DFT results

r2SCAN on HSE06 geometries run on 4H-silicon carbide [P6_3mc, hexagonal], pair made of substitutional F on the C site and a F interstitial defect (F_C–F_i), 4H polytype, charge +1, spin 1/2, on the quasi-cubic site of C, about C1 symmetry, nucleus: Si with 1 F at 1.80 Å and 3 C at 1.83 to 1.85 Å, 3.63 Å from the atom with the most spin (remark: probably depends on the cell's size; the isotropic part lacks core polarization) finished: isotropic hyperfine constant a(²⁹Si) = -53.4 MHz, silicon-29 dipolar hyperfine coupling constant (A∥ − A_iso)/2 = -18.4 MHz
r2SCAN on HSE06 geometries run on diamond cubic Si [Fd-3m], Ga on Si's site next to interstitial Fe, charge 0, spin 3/2, about C3v symmetry, nucleus: Si with 3 Si at 2.35 to 2.39 Å, 1 Ga at 2.44 Å and 1 Fe at 2.69 Å, 2.69 Å from the atom with the most spin, mean of 3 alike (remark: the isotropic part lacks core polarization) finished: isotropic hyperfine constant a(²⁹Si) = -10.7 MHz, silicon-29 dipolar hyperfine coupling constant (A∥ − A_iso)/2 = -1.50 MHz
DD-PBE0 on HSE06 geometries run on alpha-quartz SiO2 [P3221], As on Si's site next to interstitial O, charge 0, spin 1/2, about C1 symmetry, nucleus: Si with 4 O at 1.61 to 1.62 Å, 3.02 Å from the atom with the most spin (remark: the isotropic part lacks core polarization) finished: isotropic hyperfine constant a(²⁹Si) = 0.04 MHz, silicon-29 dipolar hyperfine coupling constant (A∥ − A_iso)/2 = -0.48 MHz
PBEsol on HSE06 geometries run on β-silicon nitride [P6_3/m, hexagonal], pair made of substitutional B on the Si site and substitutional C on the Si site (B_Si–C_Si), charge +1, spin 1, about Cs symmetry, nucleus: Si with 4 N at 1.70 to 1.81 Å, 1.81 Å from the atom with the most spin (remark: the isotropic part lacks core polarization) finished: isotropic hyperfine constant a(²⁹Si) = 17.2 MHz, silicon-29 dipolar hyperfine coupling constant (A∥ − A_iso)/2 = 0.63 MHz